{"formula": "h-BN", "sg": "P63/mmc", "case": "C on B's site next to Mg on B's site, at the measured lattice, charge +1, spin 1/2, about C1 symmetry, nucleus: N with 3 B at 1.44 to 1.45 Å, 2.41 Å from the atom with the most spin", "xc": "hybrid DFT (HSE06)", "¹⁴N isotropic hyperfine coupling constant [MHz]": 6.85, "axial part b of the ¹⁴N hyperfine interaction (A∥ = a_iso + 2b) [MHz]": 2.22, "quadrupolar coupling constant C_Q for nitrogen-14 [MHz]": 0.20, "η_EFG": 0.87, "Voronoi spin population of the atom [electrons]": 0.035, "atomic s spin population ρ_s (PAW sphere) [electrons]": 0.003}